Computed values

According to r²SCAN with a full core hole, an O atom (neighbours Ga at 1.87 Å (which has 4 O), Zn at 1.93 Å (4 O), In at 2.08 Å (5 O); 2.76 Å from the defect) at an O vacancy (charge +2; the missing O was bonded to 2 In and 1 Zn; nearest metals Zn at 2.0 Å, In at 2.1 Å, In at 2.3 Å, Zn at 2.7 Å and Zn at 3.1 Å) in amorphous InGaZnO4 (remark: such values missed their lab check; a learned potential made the glass) has an O K-edge XANES onset shift (same atom, with defect minus without) of -0.15 eV and an O K-edge XANES centroid shift (same atom, with defect minus without) of -0.11 eV.